Computed values

Compound	System	Method	Remark	A_iso(⁶⁹Ga) [MHz]	⁶⁹Ga anisotropic hyperfine parameter b (A∥ = a + 2b) [MHz]
wurtzite GaN	Tc-on-Ga substitution, charge +1, spin 1/2, about Cs symmetry, nucleus: Ga with 4 N at 1.94 to 1.98 Å, 3.26 Å from the atom with the most spin	r²SCAN on HSE06 geometries	the isotropic part lacks core polarization; in a test radical the isotropic part was over 25% off the all-electron value	57.1	4.60